| Crystal | Space group | System | Method | Remark | Result |
|---|---|---|---|---|---|
| Sn₂Te₃ | R3̄m, No. 166 | under biaxial strain of +3% in the (0001) plane | DFT-LDA | - | electronic density of states near the Fermi level (within about 0.2 eV) 0.431 states/eV per atom; average in-plane stress (σxx + σyy)/2 (tensile > 0) 1.108 GPa |
| Sn₅Si₃ | P4̄m2, No. 115 | sheared by +3.38% between the [110] and [001] axes | revTPSS | - | electronic density of states near the Fermi level (within about 0.2 eV) 0.127 states/eV per atom |
| NpRh2Ge2 | I4/mmm | +0.5% biaxial strain in the (110) plane | DFT (PBEsol) | - | electronic density of states near the Fermi level (within about 0.2 eV) 1.821 states/eV per atom; spin polarization P close to the Fermi level 75.12 %; maximum site-projected spin moment 3.641 μB; strain energy per atom 0.763 meV per atom; average in-plane stress (σxx + σyy)/2 (tensile > 0) 1.551 GPa |
| RbRuSe2 | C2/c | at 1.5 GPa | DFT (PBEsol) | - | electronic density of states near the Fermi level (within about 0.2 eV) 0.648 states/eV per atom |
| Rh₈Ge | I4/mmm, No. 139 | - | HISS | - | electronic density of states near the Fermi level (within about 0.2 eV) 0.940 states/eV per atom |
| SnAu2SbBi2 | Cm | at 4 GPa | HSE06 hybrid DFT | doubtful: it relaxed to a cell whose proportions differ from the given one's by over 8% | electronic density of states near the Fermi level (within about 0.2 eV) 0.290 states/eV per atom |
| CoS | I4/m, No. 87 | - | HSE12 | - | electronic density of states near the Fermi level (within about 0.2 eV) 0.574 states/eV per atom |
| Cu₂GeSTe₂ | Imm2, No. 44 | sheared by +1.5% between the [100] and [010] axes | HSE06 hybrid DFT | - | electronic density of states near the Fermi level (within about 0.2 eV) 0.127 states/eV per atom; strain energy per atom 0.326 meV per atom; σ_shear 0.292 GPa |
| Y₃CuAg₂Sn₃ | P6̄2m, No. 189 | in the unit cell of Y₃CuAg₂Al₃ | DFT-LDA | - | electronic density of states near the Fermi level (within about 0.2 eV) 0.581 states/eV per atom |
| Au₃Cu₂ | P3̄m1, No. 164 | uniaxial strain ∥ [112̄0]: +3.6%, transverse dimensions constant | HSE06 hybrid DFT | - | electronic density of states near the Fermi level (within about 0.2 eV) 0.234 states/eV per atom |
| CaGe₂P₂ | R3̄m, No. 166 | under biaxial strain of -0.8% in the (0001) plane | r2SCAN-L | - | electronic density of states near the Fermi level (within about 0.2 eV) 0.068 states/eV per atom |
| TiReFe₄ | F4̄3m, No. 216 | - | r2SCAN meta-GGA | - | electronic density of states near the Fermi level (within about 0.2 eV) 0.600 states/eV per atom; spin polarization P close to the Fermi level 3.23 %; maximum site-projected spin moment 2.599 μB |
| YbPt | Pm3̄m, No. 221 | under biaxial strain of +1.2% in the (111) plane | DFT (PBEsol) | - | electronic density of states near the Fermi level (within about 0.2 eV) 0.235 states/eV per atom; mean carrier speed at the Fermi energy 2.948 10⁵ m/s; strain energy per atom 3.073 meV per atom; average in-plane stress (σxx + σyy)/2 (tensile > 0) 2.143 GPa |
| AgNi₂VS₄ | P4̄2m, No. 111 | - | rev-vdW-DF2+SOC | - | electronic density of states near the Fermi level (within about 0.2 eV) 0.808 states/eV per atom; maximum site-projected spin moment 0.502 μB; largest absolute orbital contribution to an atom's magnetic moment 0.056 μB |
| Au₅Zn₃ | P4/mmm, No. 123 | under biaxial strain of +0.5% in the (001) plane | DFT (PBEsol) | - | electronic density of states near the Fermi level (within about 0.2 eV) 0.233 states/eV per atom; strain energy per atom 0.209 meV per atom; average in-plane stress (σxx + σyy)/2 (tensile > 0) 0.494 GPa |
| TaWZr₂C₄ | R3̄m, No. 166 | in the unit cell of VWZr₂C₄ | DFT (PBEsol) | - | electronic density of states near the Fermi level (within about 0.2 eV) 0.287 states/eV per atom |
| Hf₂WCo₃AlGe₂ | Pm, No. 6 | - | HSE03 | - | electronic density of states near the Fermi level (within about 0.2 eV) 0.270 states/eV per atom |
| Zr₅Cu₂Al | I4/mmm, No. 139 | - | r2SCAN meta-GGA | - | electronic density of states near the Fermi level (within about 0.2 eV) 0.764 states/eV per atom |
| Ni₂SSe₂ | R3̄m, No. 166 | at 6 GPa | DFT (PBEsol) | - | electronic density of states near the Fermi level (within about 0.2 eV) 0.583 states/eV per atom |
| 1T''-NbTe₂ | - | +4.5% biaxial strain in (010), no Poisson relaxation | MS-B86bl | - | electronic density of states near the Fermi level (within about 0.2 eV) 0.432 states/eV per atom |
| LaAgInGa₂ | Imm2, No. 44 | - | WC | - | electronic density of states near the Fermi level (within about 0.2 eV) 0.279 states/eV per atom |
| SnTiSe₃Te | Cm, No. 8 | - | rev-vdW-DF2 | - | electronic density of states near the Fermi level (within about 0.2 eV) 0.268 states/eV per atom |
| Pd₄Ag₂ZnGa | P4/mmm, No. 123 | in the unit cell of Pd₄Ag₂ZnHg | HSE06 hybrid DFT | - | electronic density of states near the Fermi level (within about 0.2 eV) 0.270 states/eV per atom |
| TiCuAl₂ | P4/mmm, No. 123 | - | DFT-LDA | - | electronic density of states near the Fermi level (within about 0.2 eV) 0.537 states/eV per atom; mean carrier speed at the Fermi energy 4.152 10⁵ m/s |